Computed values

Formula & Space group & System & Method & Remark & Formation energy E$_{f}$ [eV] \\
\hline
tetragonal Cl$_{4}$Cs$_{2}$I$_{2}$Te & I4/mmm & neutral Te vacancy, supercell size: 36 atoms, reference: pure elements & LDA & doubtful: it includes the strain energy of another functional's geometry & 4.79 \\
monoclinic Hf$_{2}$O$_{8}$TiZr & C2/m & neutral Zr on the Hf site, supercell size: 36 atoms, reference: pure elements & r2SCAN & doubtful: it includes the strain energy of another functional's geometry & 0.50 \\
monoclinic Cd$_{5}$Mg$_{2}$S$_{8}$Zn & Cm & neutral Mg self-interstitial, supercell size: 32 atoms, reference: pure elements & PBEsol & - & 1.46 \\
F$_{8}$Ge$_{2}$Sn & - & neutral Sn on the Ge site in a sheet, supercell size: 33 atoms, reference: pure elements & PBEsol & - & -0.67 \\
tetragonal Ni$_{14}$TaZn & P4/mmm & neutral Zn on the Ni site (site 5 of 5), supercell size: 32 atoms, reference: pure elements & PBEsol & - & -0.30 \\
SrAl & Cmcm & neutral Al vacancy (4-fold site), 32-atom cell, Al-rich & r²SCAN+D3(BJ)-ATM & - & 1.18 \\
tetragonal N$_{6}$Sc$_{5}$Y & P4/mmm & neutral Y on the Sc site (site 3 of 3), supercell size: 48 atoms, reference: pure elements & AM05 & doubtful: it includes the strain energy of another functional's geometry & 0.61 \\
orthorhombic Ge$_{3}$N$_{8}$SiSn$_{2}$ & Imm2 & neutral Sn vacancy, supercell size: 28 atoms, reference: pure elements & BEEF-vdW & doubtful: it includes the strain energy of another functional's geometry & 5.30 \\
Li4Ca3Si2N6 & C2/m & neutral Si-on-Li antisite, 30-atom cell, from the pure elements & GAM & doubtful: it includes the strain energy of another functional's geometry & 3.95 \\
rhombohedral Bi$_{2}$IrLiO$_{6}$ & R3 & neutral O self-interstitial, supercell size: 30 atoms, reference: pure elements & LDA & doubtful: it includes the strain energy of another functional's geometry & 0.40 \\
Y4ZnN3 & P63/mmc & neutral N interstitial, 48-atom cell, from the pure elements & MACE-MPA-0 (machine-learned potential) & - & -0.73 \\
tetragonal Pt$_{8}$Sb & I4/mmm & neutral Pt vacancy (next to 11 Pt and 1 Sb), 27-atom supercell, Sb-rich conditions & PET-OMat-S (machine-learned potential) & - & 0.73 \\
GeTe$_{4}$Ti & - & neutral Ti vacancy in a sheet, supercell size: 36 atoms, reference: pure elements & PBEsol & doubtful & 3.36 \\
Ba3SrPt3 & R-3 & neutral Ba vacancy, 28-atom cell, from the pure elements & HSE06 & doubtful: it includes the strain energy of another functional's geometry & 2.19 \\
trigonal Al$_{3}$CoLa$_{3}$Sn$_{2}$ & P31m & neutral Sn on the Al site, supercell size: 27 atoms, reference: pure elements & PET-OMat-S (machine-learned potential) & - & -0.09 \\
Ba2Cd2Sb3 & C2/m & neutral Cd vacancy (site 2 of 2), 28-atom cell, from the pure elements & HSE06 & doubtful: it includes the strain energy of another functional's geometry & 2.00 \\
monoclinic C$_{8}$Si$_{5}$Ti$_{3}$ & Pm & neutral Si vacancy (site 5 of 5), supercell size: 32 atoms, reference: pure elements & r2SCAN & doubtful: the cell, or its vacuum, may be too small for this result & 6.44 \\
rhombohedral CdHg$_{3}$S$_{2}$Te$_{2}$ & R3m & neutral Cd vacancy, supercell size: 32 atoms, reference: pure elements & PBEsol & doubtful & 1.51 \\
orthorhombic Cu$_{5}$Pt$_{5}$Y$_{2}$ & Pmmm & neutral H interstitial defect, supercell size: 24 atoms, reference: pure elements & PBEsol & - & 0.16 \\
orthorhombic Ag$_{2}$Cu$_{3}$NiSn$_{2}$ & Pmm2 & neutral Ni on the Cu site (next to 4 Ag, 4 Cu and 4 Sn), supercell size: 32 atoms, reference: pure elements & r2SCAN & - & -0.11 \\
rhombohedral InKO$_{2}$ & R$\bar{3}$m & neutral Li interstitial defect, supercell size: 28 atoms, reference: pure elements & optB86b-vdW & doubtful: it includes the strain energy of another functional's geometry & 1.23 \\
cubic La$_{4}$Rh$_{3}$ & I$\bar{4}$3d & neutral Rh self-interstitial, 28-atom supercell, Rh-rich conditions & PBEsol & - & 0.30 \\
monoclinic GeSi$_{3}$Sn & C2/m & neutral Si vacancy (next to 1 Ge and 3 Sn), supercell size: 30 atoms, reference: pure elements & mBEEF & doubtful: it includes the strain energy of another functional's geometry & 1.57 \\
tetragonal Ag$_{12}$Au$_{3}$In & P4/mmm & neutral Kr interstitial defect, supercell size: 32 atoms, reference: pure elements & PET-MAD-S 1.6 (machine-learned potential) & - & 7.01 \\